DFT results

Q: What does r2SCAN+rVV10 give for a C atom (bonded to 4 Cl) of gaseous carbon tetrachloride (CCl4) (isolated molecule)?
A: The bond length C-Cl is 1.77 Å.